First-principles data

[DLPNO-CCSD(T)/CBS//B3LYP-D4 plus ωB97M-V/SMD solvation] transformation of Zr(OH)₃(OSi(OH)₃) into Zr(OH)₃(OOH) and Si(OH)₄ by reaction with H₂O₂ under aqueous conditions, in pure water, 1 M undissociated molecules, continuum solvation only (remark: checked against only a few measurements): Gibbs energy of reaction at 25 °C = 6.8 kJ/mol